Formula, Space group, Functional, Remark, Result
Sn7Ge4Si, P3m1, DFT (PBEsol), -, elastic constant C33 97.55 GPa; elastic constant C44 24.57 GPa; Poisson's ratio (Hill average) 0.273; Vickers hardness (empirical estimate) 4.051 GPa; longitudinal speed of sound in a polycrystal 3.986 km/s; transverse speed of sound in a polycrystal 2.228 km/s
Zr2AuC, P6_3/mmc, DFT (PBEsol), -, elastic constant C33 237.7 GPa; elastic constant C44 49.85 GPa; Poisson's ratio (Hill average) 0.337; longitudinal speed of sound in a polycrystal 4.894 km/s; transverse speed of sound in a polycrystal 2.426 km/s; elastic Debye temperature 318.4 K
YC8, P6/mmm, DFT (PBEsol), -, elastic constant C33 196.9 GPa; elastic constant C44 22.25 GPa; Poisson's ratio (Hill average) 0.258
Ca2AuCuP2, P-6m2, DFT (PBEsol), -, elastic constant C33 88.54 GPa; elastic constant C44 36.81 GPa; Poisson's ratio (Hill average) 0.269; longitudinal speed of sound in a polycrystal 4.847 km/s; transverse speed of sound in a polycrystal 2.725 km/s; elastic Debye temperature 337.3 K
KNa3S2, P-4m2, DFT (PBEsol), -, elastic constant C33 48.22 GPa; elastic constant C44 7.02 GPa; Poisson's ratio (Hill average) 0.314; longitudinal speed of sound in a polycrystal 4.684 km/s; transverse speed of sound in a polycrystal 2.438 km/s; elastic Debye temperature 275.6 K
LaYAl2In2, P-3m1, DFT (r2SCAN), -, "elastic constant C33 70.13 GPa; elastic constant C44 61.53 GPa; Drude plasma energy (mean over directions) 4.039 eV; Drude plasma energy (in the basal plane) 3.681 eV; Drude plasma energy (along c) 4.673 eV; resistivity times mean free path, ρλ (mean over directions) 17.98 10⁻¹⁶ Ω m²"
Na2HfWO6, R-3, HISS+SOC, -, elastic constant C33 255.8 GPa; elastic constant C44 34.48 GPa; Poisson's ratio (Hill average) 0.316; longitudinal speed of sound in a polycrystal 5.692 km/s; transverse speed of sound in a polycrystal 2.952 km/s; elastic Debye temperature 431.5 K
Ba3Hf2TiO9, P-3m1, DFT (PBEsol), -, elastic constant C33 305.6 GPa; elastic constant C44 112.1 GPa; Poisson's ratio (Hill average) 0.242; longitudinal speed of sound in a polycrystal 6.374 km/s; transverse speed of sound in a polycrystal 3.719 km/s; elastic Debye temperature 513.1 K
CaYAg2Ge2, P-3m1, DFT (PBEsol), -, elastic constant C33 72.61 GPa; elastic constant C44 37.77 GPa; Poisson's ratio (Hill average) 0.243; longitudinal speed of sound in a polycrystal 4.342 km/s; transverse speed of sound in a polycrystal 2.529 km/s; elastic Debye temperature 302.7 K
AgNa2YCl6, R3, DFT (r2SCAN), -, elastic constant C33 38.93 GPa; elastic constant C44 8.53 GPa; Poisson's ratio (Hill average) 0.366; longitudinal speed of sound in a polycrystal 3.656 km/s; transverse speed of sound in a polycrystal 1.679 km/s; elastic Debye temperature 191.1 K
Cd3MnSe4, R3m, HSE12s, not the ground state, elastic constant C33 82.47 GPa; elastic constant C44 14.47 GPa; largest spin moment on one atom 4.667 μB; Poisson's ratio (Hill average) 0.354; longitudinal speed of sound in a polycrystal 3.770 km/s; transverse speed of sound in a polycrystal 1.794 km/s
ZrNiGe, P4/nmm, DFT (PBEsol), -, "elastic constant C33 293.5 GPa; elastic constant C44 80.21 GPa; Drude plasma energy (mean over directions) 2.769 eV; Drude plasma energy (in the basal plane) 3.058 eV; Drude plasma energy (along c) 2.074 eV; resistivity times mean free path, ρλ (mean over directions) 18.55 10⁻¹⁶ Ω m²"
BSi2P, I-42d, DFT (PBEsol), -, elastic constant C33 219.3 GPa; elastic constant C44 115.9 GPa; Poisson's ratio (Hill average) 0.191; Vickers hardness (empirical estimate) 14.55 GPa; longitudinal speed of sound in a polycrystal 9.678 km/s; transverse speed of sound in a polycrystal 5.984 km/s
MgSc2ZrO6, R3, DFT (PBEsol), -, elastic constant C33 239.5 GPa; elastic constant C44 78.14 GPa; Poisson's ratio (Hill average) 0.299; longitudinal speed of sound in a polycrystal 7.936 km/s; transverse speed of sound in a polycrystal 4.247 km/s; elastic Debye temperature 625.0 K
Cd4PbS5, I4/mmm, DFT (PBEsol), -, elastic constant C33 146.1 GPa; elastic constant C44 28.68 GPa; Poisson's ratio (Hill average) 0.300; longitudinal speed of sound in a polycrystal 4.317 km/s; transverse speed of sound in a polycrystal 2.307 km/s; elastic Debye temperature 278.5 K
BaSrCl4, R-3m, hybrid DFT (HSE06), -, elastic constant C33 46.52 GPa; elastic constant C44 17.39 GPa; Poisson's ratio (Hill average) 0.327; longitudinal speed of sound in a polycrystal 3.896 km/s; transverse speed of sound in a polycrystal 1.973 km/s; elastic Debye temperature 210.0 K